Simulation summary

Au₂GePd₈ (space group C2/m, no. 12) by r2SCAN, with independent particles -> film extinction coefficient at 193 nm 1.53, Re(ñ) of the film at 193 nm 1.33
GdNiSb (space group F-43m, no. 216) by r2SCAN with the gap of HSE06, with independent particles -> film extinction coefficient at 193 nm 2.53, Re(ñ) of the film at 193 nm 1.83, thickness giving an optical density (OD) of 3 at a wavelength of 193 nm 42 nm
Ge₂Ti (space group Cmcm, no. 63) by r2SCAN, with independent particles -> film extinction coefficient at 193 nm 3.01, Re(ñ) of the film at 193 nm 1.32, thickness giving an optical density (OD) of 3 at a wavelength of 193 nm 36 nm
GaSb2Te4 (space group R-3m) by r2SCAN+rVV10, with independent particles -> film extinction coefficient at 193 nm 1.50, Re(ñ) of the film at 193 nm 1.25
AsSc₄Te₃ (space group Cmmm, no. 65) by r2SCAN+rVV10, with independent particles -> film extinction coefficient at 193 nm 1.76, Re(ñ) of the film at 193 nm 1.96
Ag₂Au₃Zn₃ (space group P4mm, no. 99) by r2SCAN, with independent particles -> film extinction coefficient at 193 nm 1.23, Re(ñ) of the film at 193 nm 1.26
Cr₂O₈Sr₃ (space group R-3m, no. 166) by r2SCAN, with independent particles -> film extinction coefficient at 193 nm 0.91, Re(ñ) of the film at 193 nm 2.15
TmCrO3 (space group Pnma) by r2SCAN with the gap of HSE06, with independent particles -> film extinction coefficient at 193 nm 0.34, Re(ñ) of the film at 193 nm 2.51
Lu₅O₁₂Re₂ (space group C2/m, no. 12) by r2SCAN with the gap of HSE06, with independent particles -> film extinction coefficient at 193 nm 0.46, Re(ñ) of the film at 193 nm 2.28
Co₂Nd₅O₁₂ (space group C2/m, no. 12) by r2SCAN, with independent particles -> film extinction coefficient at 193 nm 0.79, Re(ñ) of the film at 193 nm 2.21
FeMgO₆Pr₂ (space group C2/m, no. 12) by r2SCAN with the gap of HSE06, with independent particles -> film extinction coefficient at 193 nm 0.65, Re(ñ) of the film at 193 nm 2.06
Te₇Y₅ (space group C2/m, no. 12) by r2SCAN+rVV10, with independent particles -> film extinction coefficient at 193 nm 2.00, Re(ñ) of the film at 193 nm 1.70, thickness giving an optical density (OD) of 3 at a wavelength of 193 nm 54 nm
Ba₂NiO₄ (space group I4/mmm, no. 139) by r2SCAN, with independent particles -> film extinction coefficient at 193 nm 0.64, Re(ñ) of the film at 193 nm 1.86, thickness giving an optical density (OD) of 3 at a wavelength of 193 nm 164 nm
As₂InNi₇ (space group I4/mmm, no. 139) by r2SCAN+rVV10, with independent particles -> film extinction coefficient at 193 nm 1.76, Re(ñ) of the film at 193 nm 1.78, thickness giving an optical density (OD) of 3 at a wavelength of 193 nm 61 nm
Al₅Co₄Fe (space group P4/mmm, no. 123) by r2SCAN, with independent particles -> film extinction coefficient at 193 nm 2.11, Re(ñ) of the film at 193 nm 2.37
Mo₂Nb₂Ta (space group I4/mmm, no. 139) by r2SCAN, with independent particles -> film extinction coefficient at 193 nm 3.07, Re(ñ) of the film at 193 nm 1.01, thickness giving an optical density (OD) of 3 at a wavelength of 193 nm 36 nm
Al₂Ru (space group I4/mmm, no. 139) by r2SCAN, with independent particles -> film extinction coefficient at 193 nm 2.55, Re(ñ) of the film at 193 nm 2.31, thickness giving an optical density (OD) of 3 at a wavelength of 193 nm 40 nm
SrAs3 (space group C2/m) by r2SCAN, with independent particles -> film extinction coefficient at 193 nm 2.21, Re(ñ) of the film at 193 nm 1.51, thickness giving an optical density (OD) of 3 at a wavelength of 193 nm 49 nm
Bi4Te5Se (space group C2/m) by r2SCAN+rVV10, with independent particles -> film extinction coefficient at 193 nm 1.09, Re(ñ) of the film at 193 nm 1.17
GeO₃Sr (space group P2₁/c, no. 14) by r2SCAN with the gap of HSE06, with independent particles -> film extinction coefficient at 193 nm 0.17, Re(ñ) of the film at 193 nm 2.07
double hexagonal close-packed Pr by r2SCAN, with independent particles -> film extinction coefficient at 193 nm 1.33, Re(ñ) of the film at 193 nm 0.65, thickness giving an optical density (OD) of 3 at a wavelength of 193 nm 88 nm
SnV6O12 (space group R-3) by r2SCAN, with independent particles -> film extinction coefficient at 193 nm 1.53, Re(ñ) of the film at 193 nm 2.52
AsCs₂Te₃ (space group P2₁/c, no. 14) by r2SCAN+rVV10 with the gap of HSE06, with independent particles -> film extinction coefficient at 193 nm 1.68, Re(ñ) of the film at 193 nm 1.95
Ge₂InMg₂ (space group P4/mbm, no. 127) by r2SCAN, with independent particles -> film extinction coefficient at 193 nm 2.17, Re(ñ) of the film at 193 nm 0.48